compound, method, minimum adsorbate–surface Ti–Si distance [angstrom], shortest Ti(adsorbate)–Ti(surface) bond length [angstrom], minimum adsorbate–surface C–Si distance [angstrom], minimum adsorbate–surface C–Ti distance [angstrom], adsorbate Ti–C bond length [angstrom], longest C-H bond length in the adsorbate [angstrom]
"Ti(CH2)(ads) on TiSi2(021) (C49 structure, Si termination, a < c < b)", rev-vdW-DF2, 2.39, 2.90, 1.88, 2.42, 2.14, 1.15